- Y₅SbS₄ (Immm, orthorhombic): DFT-HSE06 calculated band gap with spin-orbit coupling 0.00 eV
- URh6Pb (P4/mmm): DFT-r2SCAN calculated band gap with spin-orbit coupling 0.00 eV
- Ni₂TbSb₂ (P4/nmm, tetragonal): DFT-r2SCAN (remark: 4f levels left out) calculated band gap with spin-orbit coupling 0.00 eV
- Pt₂EuSi₂ (I4/mmm, tetragonal): DFT-r2SCAN calculated band gap with spin-orbit coupling 0.00 eV
- AgNTe₂ (Cmmm, orthorhombic): r2SCAN+rVV10 calculated band gap with spin-orbit coupling 0.00 eV
- Ag4SbSe (P4/mmm): DFT-r2SCAN calculated band gap with spin-orbit coupling 0.00 eV
- Au2InGaSe4 (I-4): r2SCAN+rVV10 calculated band gap with spin-orbit coupling 0.00 eV
- C20H28AuS6 (P-1): r2SCAN+rVV10 calculated band gap with spin-orbit coupling 0.00 eV
- Ga₂Pt₂Ni₅ (C2/m, monoclinic): DFT-r2SCAN calculated band gap with spin-orbit coupling 0.00 eV
- Li3Cr2UTe6 (C2/m): r2SCAN+rVV10 calculated band gap with spin-orbit coupling 0.00 eV
- SnGaNb₆ (Pm3̄, cubic): DFT-r2SCAN calculated band gap with spin-orbit coupling 0.00 eV
- YMg₂CBi (P4/mmm, tetragonal): DFT-HSE06 calculated band gap with spin-orbit coupling 0.00 eV
- YbCr2Al20 (Fd-3m): DFT-r2SCAN calculated band gap with spin-orbit coupling 0.00 eV
- UNa₂Rb₃S₆ (C2/m, monoclinic): r2SCAN+rVV10 calculated band gap with spin-orbit coupling 0.00 eV
- Pt₄Mo₅ (I4/mmm, tetragonal): DFT-r2SCAN calculated band gap with spin-orbit coupling 0.00 eV
- TiPu₃Tl₄S₈ (R3̄m, rhombohedral): r2SCAN+rVV10 calculated band gap with spin-orbit coupling 0.36 eV
- Li4PmTm3Te8 (R-3m): DFT-HSE06 (remark: 4f levels left out) calculated band gap with spin-orbit coupling 1.26 eV
- ZnPt₂MgLi₄ (P4̄m2, tetragonal): DFT-r2SCAN calculated band gap with spin-orbit coupling 0.00 eV
- ordered YSb₀.₂P₀.₈ (R3̄m, rhombohedral): DFT-HSE06 calculated band gap with spin-orbit coupling 0.00 eV
- Sc₈P₃Te₄Se (R3̄m, rhombohedral): DFT-r2SCAN calculated band gap with spin-orbit coupling 0.00 eV
- SnCuPdMg (F4̄3m, cubic): DFT-r2SCAN calculated band gap with spin-orbit coupling 0.00 eV
- L12 LaTl3 (Pm-3m): DFT-r2SCAN calculated band gap with spin-orbit coupling 0.00 eV; vs observed: band gap = 0 eV (AuCu3 type, a metal, no gap)
- V₂NbTe₆ (C2/m, monoclinic): r2SCAN+rVV10 calculated band gap with spin-orbit coupling 0.00 eV
- SnRhY₂ (P2₁/m, monoclinic): DFT-r2SCAN calculated band gap with spin-orbit coupling 0.00 eV